Simulation summary

Crystal & System & Method & Remark & Vacuum level (VL) offset of the +P face with respect to the −P face [eV] \\
\hline
freestanding ZrO$_2$ membrane with (011) faces and 4 cation layers, derived from the polar oIII polymorph (Pca2_1) & polarization along c, per 38 Å² cell: 3 H$_2$O on each side, 1 H⁺ removed from the positive side and added to the negative side & r2SCAN+rVV10 & not checked against measurements; some molecules are loosely bound and turn easily; sensitive to the arrangement of H & 0.03 \\